Simulation summary

An In atom (bonded to 5 O at 2.04 to 2.33 Å) in amorphous InGaZnO4 (defect-free, quenched sample 6) was studied in LAK on r2SCAN geometries (remark: such values missed their lab check, which had only other elements; a learned potential made the glass), where its quadrupole coupling C_Q of ¹¹⁵In equals 292 MHz. Within r2SCAN-D4//ωB97X-D3(BJ), the gas-phase dissociative ionization e⁻ + BMe(NEt2) → B(NEt2) + CH3⁺ + 2 e⁻ (remark: not checked against measurements) is found to have a thermochemical threshold energy at 0 K of 13.23 eV. Within r2SCAN+rVV10, wurtzite AlN with Mg on 8.33% of the cation sites and Si on 8.33% of the cation sites ((0001) film at +3% biaxial strain, one quasi-random Al40Mg4Si4N48 cell, single domain) (remark: not checked against measurements) is found to have a piezoelectric constant e33 of 2.15 C/m², a piezoelectric constant e31 of -0.43 C/m², a piezoelectric constant e15 of -0.11 C/m² and a piezoelectric constant e31,f of a clamped film of -1.25 C/m². the reaction MoOBr3* → MoBr3* + O* on Mo(321) was studied in harmonic transition-state theory on rev-vdW-DF2 (remark: this method missed its lab check on barriers; further bonds break past the saddle), where its log10 of the forward rate constant in s⁻¹ (200 °C) equals 7.5, its log10 of the forward rate constant in s⁻¹ (300 °C) equals 8.6 and its log10 of the forward rate constant in s⁻¹ (400 °C) equals 9.4. Within r2SCAN meta-GGA, an H on metal at interstitial H (charge -1) in amorphous In-Ga-Zn-O (In:Ga:Zn = 1:1:2) (remark: such values missed their lab check, which had only other elements; a learned potential made the glass; some sites include a lasting rearrangement of the glass; most sites probably have a lower form) is found to have a size of the quadrupole coupling C_Q of ²H (mean over the 4 sites where it's bonded to 2 Zn) of 0.046 MHz. Within ωB97M-V/SMD//B3LYP-D4 with 12 explicit outer waters, [GaCl$_{4}$]- in aqueous media (tetrahedral configuration, multiplicity 1) is found to have a total intrinsic atomic orbital charge on the outer waters of -0.14 e. Within RPBE-D3//r2SCAN+rVV10, HF adsorbed on bare α-quartz SiO2(0001), closed by siloxane bridges (coverage 0.70 per nm², intact) (remark: not checked against measurements) is found to have an adsorption energy (negative if bound) of -0.22 eV. Within r2SCAN meta-GGA, interstitial O in hexagonal La2O3 [P-3m1] (charge 0, on the O site with 6 La at 2.73 Å) is found to have a Bader charge of O (one atom 0.0 Å from the defect's centre) of -0.76 e, a Bader charge of O (one atom 1.5 Å from the defect's centre) of -0.76 e, a Bader charge of La (one atom 2.4 Å from the defect's centre) of 2.10 e, a Bader charge of La (one atom 2.5 Å from the defect's centre) of 2.09 e, a Bader charge of La (one atom 2.6 Å from the defect's centre) of 2.10 e and a Bader charge of O (one atom 2.6 Å from the defect's centre) of -1.34 e. hydroxylated wurtzite ZnO(10-10) with 3.0 terminal OH, 3.0 bridging OH and 3.0 H$_{2}$O per nm², with HBr adsorbed (coverage 0.75 per nm², reacted: split into Br (unbound) and H (on O), 1 Br-H bond opened) was studied in RPBE-D3//r2SCAN+rVV10 (remark: not checked against measurements), where its reactive adsorption energy from the gas (negative if exothermic) equals -1.25 eV. Within r2SCAN-D4//ωB97X-D3(BJ), the gas-phase dissociative ionization e⁻ + GeH3(NMe2) → GeH3⁺ + NMe2 + 2 e⁻ (remark: not checked against measurements) is found to have a thermochemical threshold energy at 0 K of 10.88 eV. the reaction Si(CH3)2(OCH(CH2N(CH3)2)(CH3))* → Si(CH3)(OCH(CH2N(CH3)2)(CH3))* + CH3* on Cu(111) was studied in optB88-vdW//rev-vdW-DF2 (remark: not checked against measurements), where its reaction energy (each species adsorbed separately) equals 0.85 eV. zinc-blende SiC (3C, F-43m) with 3.7% N substitution on the Si sublattice (1.8×10²¹ dopants/cm³) (neutral dopants in a periodic supercell, lattice constants fixed at the undoped r2SCAN values, 3m site symmetry, without SOC) was studied in r2SCAN meta-GGA (remark: not checked against measurements; the valence band edge is ill-defined), where its calculated mean energy of the majority-spin N p level in the gap (above the valence band edge) equals 1.01 eV, its calculated bottom of the majority-spin N p level in the gap (above the valence band edge) equals 0.60 eV, its calculated top of the majority-spin N p level in the gap (above the valence band edge) equals 1.33 eV, its filling of the majority-spin N p level in the gap equals 100 % and its share on N of the majority-spin N p level in the gap equals 36 %. Within rev-vdW-DF2, CO$_{2}$ adsorbed on the Al-terminated Al$_{3}$Ti(110) surface (remark: this method missed its lab check on binding energies) is found to have a harmonic free energy of adsorption at 10 Pa (200 °C) of 0.33 eV, a harmonic free energy of adsorption at 10 Pa (300 °C) of 0.58 eV and a harmonic free energy of adsorption at 10 Pa (400 °C) of 0.82 eV. Within r2SCAN with HSE06 band edges, the Ti$_\text{Zr}$ defect in ferroelectric orthorhombic zirconium(IV) oxide (remark: such peaks were too low in GaN; this method missed its lab check on levels) is found to have an emission peak if radiative (hole capture at charge -1) of 3.12 eV. Within r2SCAN-D4//ωB97X-D3(BJ), the vapor-phase exchange reaction of WCl$_{5}$ with SiH$_{3}$N(CH$_{3}$)$_{2}$ yielding W(N(CH$_{3}$)$_{2}$)Cl$_{4}$ and SiH$_{3}$Cl (remark: not checked against measurements; strong spin-orbit coupling is left out) is found to have a reaction enthalpy at 298 K of -70.6 kJ/mol. dissociation of adsorbed AlH$_{2}$Br into AlHBr* and H* on Al-terminated Al$_{3}$Ta(110) was studied in optB88-vdW//rev-vdW-DF2 (remark: this method puts whole depositions too far uphill), where its reaction energy (each species adsorbed separately) equals 0.72 eV. Within r2SCAN-D4//ωB97X-D3(BJ), the gas-phase dissociative ionization e⁻ + Ru(allyl)I(CO) → Ru(allyl)I + CO⁺ + 2 e⁻ (remark: not checked against measurements) is found to have a thermochemical threshold energy at 0 K of 16.23 eV. Within DD-PBE0 on HSE06 geometries, a nearest-neighbor B$_\text{Si}$–C$_\text{i}$ pair in 4H-carborundum [P6$_{3}$mc] (4H polytype, charge 0, spin 1/2, on the hexagonal site of Si, about Cs symmetry, nucleus: B with 3 C at 1.46 to 1.58 Å, part of the defect, 1.46 Å from the atom with the most spin) is found to have an isotropic ¹¹B hyperfine coupling a of -22.3 MHz, an axial ¹¹B hyperfine coupling b (A∥ = a + 2b) of -1.64 MHz, a quadrupole coupling eQVzz/h of ¹¹B of 5.25 MHz and a net spin on the atom (in its Voronoi cell) of -0.003 electrons. dissociative electron capture by gaseous SeO$_{2}$(OH) to form the SeO$_{2}$⁻ anion and neutral OH was studied in CCSD(T)//ωB97X-D3(BJ) (remark: not checked against measurements), where its thermochemical threshold energy at 0 K equals -0.86 eV. Within r2SCAN+rVV10 on rev-vdW-DF2 geometries, an ordered monolayer of the thiol C2H6S (R-SH → RS* + ½ H2, R = ethyl) on bare (0001)-oriented cobalt surface (3.81 molecules/nm², 1 per cell) (remark: not checked against measurements; uncertain by about 0.2 μB) is found to have a change in the ferromagnetic slab's spin moment on coating of 0.1 μB per molecule. As on C's site next to interstitial H in C [Fd-3m] (charge 0, atom: C with 3 C at 1.49 to 1.55 Å and 1 As at 1.79 Å, 1.8 Å from the defect) was studied in HSE06 ΔSCF on r2SCAN geometries (remark: such values missed their lab check), where its core-level C 1s binding-energy shift (relative to the perfect crystal) equals -1.09 eV. an adlayer of atomic B on Ru(10-11) (0.93 nm² cell) was studied in rev-vdW-DF2, where its work function (22.7 per nm²) equals 5.24 eV, its mean Bader charge per adsorbate (22.7 per nm²) equals -0.04 e, its work function (23.8 per nm²) equals 5.11 eV and its mean Bader charge per adsorbate (23.8 per nm²) equals -0.03 e. O⁻ production by DEA to gas-phase VO$_{2}$Br with VOBr as the neutral fragment was studied in CCSD(T)//ωB97X-D3(BJ) (remark: not checked against measurements; some of this molecule's thresholds have a large triples correction), where its thermochemical threshold energy at 0 K equals 4.39 eV. Within HSE06 hybrid DFT, the V$_\text{Si}$ defect in hafnium(IV) silicate (HfSiO$_{4}$) [I4$_{1}$/amd] (charge -2, spin 1, about C2 symmetry, nucleus: Si with 4 O at 1.62 to 1.63 Å, 3.73 Å from the atom with the most spin, mean of 2 alike) (remark: this charge is never the stable one; the isotropic part lacks core polarization) is found to have a principal ²⁹Si hyperfine value (smallest in size) of -11.2 MHz, a principal ²⁹Si hyperfine value (middle in size) of -11.3 MHz and a principal ²⁹Si hyperfine value (largest in size) of -15.5 MHz.